DFT results

| Formula | Symmetry | Case | experiment | Theory | Computed band-gap energy [eV] |
|---|---|---|---|---|---|
| HfZrNbS₆ (hafnium zirconium niobium sulfide) | No. 149 | 2D slab, 2-layer stack | - | HSE06+D3(BJ) | 0.00 |
| HPbOI | Pnma | (010) surface, 4.2 Å film | - | HSE06 | 3.40 |
| Mg-Sc-Pd-Au compound Mg₃Sc₃Pd₂Au | - | thin (101̄0)-oriented layer, slab thickness of about 12 Å, indexed in the ordered cell, Mg atoms nearest the surface replaced with Ca | - | PBEsol | 0.00 |
| Y₂AuCuSi₂ (yttrium gold copper silicide) | No. 187 | (112̄0) surface plane, thickness t = 4.2 Å | - | HSE06 | 0.69 |
| In₂HfCl₂Br₄(110) surface | No. 12 | thickness t = 11.7 Å | - | r²SCAN+SOC | 2.93 |
| Ag-Zn-Al compound Ag₃ZnAl₆ | No. 164 | - | - | HSE03 | 0.00 |
| Sc2SbS | R3m | (11-20) surface, 3.7 Å film | - | PBEsol | 0.00 |
| TiNi2Cu | P4/mmm | (110) surface, 4.3 Å film | - | r²SCAN+rVV10 | 0.00 |
| Mo-Cu-Al compound MoCuAl₄ | No. 123 | - | - | HSE06 | 0.00 |
| YZnGa3 | - | (100) film, about 8 Å thick, with Sn for the outermost Ga | - | HSEsol | 0.00 |
| Pb₂Sn₂SeTe₃(010) surface | No. 12 | thickness t = 11.1 Å | - | HISS | 0.42 |
| L12 TaIr₃(311) surface | No. 221 | thickness t = 4.7 Å | - | MS-PBEl | 0.00 |
| Rb2TiBr4I2 | C2/m | (010) surface, 11.2 Å film | - | HSE06 | 2.42 |
| Cd₃HgSeTe₃(010) surface | No. 8 | thickness t = 9.1 Å | - | HISS | 2.13 |
| ZrNbMo₂Cr₄C₄ | No. 107 | - | - | HSE06 | 0.00 |
| rock-salt AgCl | Fm-3m | (001) surface, 13.6 Å film | bulk AgCl (Fm-3m): band gap = 3.25 eV | r²SCAN | 1.49 |